First-principles data

Within mBEEF, Sr2YInTe4 (space group #10) is found to have a hole mass (harmonic mean over directions) of 0.395 m_e. HgO (space group P3221) was studied in HSE06+D3 (remark: doubtful), where its hole mass (harmonic mean over directions) equals 1.632 m_e. Cs2Na2HfSe4 (space group #21) was studied in GGA-PBEsol, where its hole mass (harmonic mean over directions) equals 1.281 m_e. Within GLLB-SC, bcc Ar (space group #229) (remark: doubtful) is found to have a hole mass (harmonic mean over directions) of 4.644 m_e. Within TASK, CaIrO3-type MgGeO3 is found to have a hole mass (harmonic mean over directions) of 1.643 m_e. Li3TaSe4 (space group #121) was studied in GGA-PBEsol, where its hole mass (harmonic mean over directions) equals 1.379 m_e, its shear modulus (Hill average) equals 7.62 GPa, its Young's modulus (Hill average) equals 20.85 GPa, its elastic constant C11 equals 36.93 GPa and its elastic constant C12 equals 20.43 GPa. C10H8N6 (space group #14) ([100]–[010] shear strain: +2.25%) was studied in rVV10 (remark: doubtful), where its hole mass (harmonic mean over directions) equals 3.103 m_e. C7H11NO5 (space group #2) (ε_[010] = +1%, uniaxial) was studied in r²SCAN (remark: doubtful), where its hole mass (harmonic mean over directions) equals 6.750 m_e. Within r²SCAN, Ca3Al3Sn2NbO14 (space group #150) (remark: doubtful: two programs disagree under PBEsol) is found to have a hole mass (harmonic mean over directions) of 2.951 m_e, an elastic constant C11 of 115.2 GPa and an elastic constant C12 of 95.96 GPa. Within LDA, Ba2TlPCl2 (space group #187) ((0001) in-plane biaxial strain of +4.5%, no out-of-plane cell relaxation) (remark: doubtful) is found to have a hole mass (harmonic mean over directions) of 0.942 m_e. Within LDA, Pb3STeSe (space group #12) (-1.2% equibiaxial strain in (100)) is found to have a hole mass (harmonic mean over directions) of 0.116 m_e. InGa5Al2P2As6 (space group #42) was studied in r²SCAN, where its hole mass (harmonic mean over directions) equals 0.183 m_e. PbZrO3 (space group #167) was studied in TASK, where its hole mass (harmonic mean over directions) equals 0.817 m_e and its median energy of the optical transitions equals 7.727 eV. Within PBEsol+D3(BJ), Al4GaNP4 (space group #44) (ε_[001] = -1%, uniaxial) is found to have a hole mass (harmonic mean over directions) of 0.449 m_e. Within LDA, chalcopyrite CuAlSe2 ((100) in-plane biaxial strain of +3%, no out-of-plane cell relaxation) is found to have a hole mass (harmonic mean over directions) of 0.331 m_e, an energy relative to the unstrained cell of 18.74 meV/atom and a mean in-plane stress, positive in tension of 4.404 GPa. BaCrO4 (space group #88) was studied in r²SCAN, where its hole mass (harmonic mean over directions) equals 2.414 m_e.